## Cu₅CdV₂O₁₂ [Pn3̄]
DFT-r2SCAN results
largest atomic moment: 0.82 μB
magnetisation: 0.06 T
size of the spin polarisation at Fermi level: 100 %

## TaGa2Si [Cmmm]
DFT-PBEsol results
energy of formation: -0.03 eV/atom

## Rb₂GaO₂F [Pna2₁]
DFT-r2SCAN results
hole self-trapping energy: 0.73 eV
depth of the self-trapped hole's level: 1.76 eV

## Li₂GdAlNb₂₀O₃₂ [P1]
DFT-HSE06 results
calculated least direct gap: 1.20 eV

## LaGdO₃ (lanthanum gadolinium oxide) [P3m1]
DFT-r2SCAN results
density: 7.46 g/cm³
energy above competing phases: 31 meV/atom
cohesive energy: 6.96 eV/atom

## CaBiMgTaO₆ [P2₁]
DFT-r2SCAN results
energy of formation: -2.74 eV/atom

## Sc₆Zr₂Ta₂C₉ [P1̄]
DFT-r2SCAN results
volume: 13.0 Å³/atom

## MgCdGe₂N₄ [Pc]
r2SCAN+rVV10 results
bulk modulus: 165 GPa

## B20 PtAl [P2₁3]
DFT-r2SCAN results
volume: 14.5 Å³/atom

## La2YScO6 [P21/c]
DFT-r2SCAN results
density: 5.88 g/cm³
energy above competing phases: 24 meV/atom
cohesive energy: 7.09 eV/atom

## WRe [P4₂/mmc]
DFT-r2SCAN results
energy of formation: 0.07 eV/atom

## CoTe (cobalt(II) telluride) [P4/nmm]
r2SCAN+rVV10 results
volume: 22.0 Å³/atom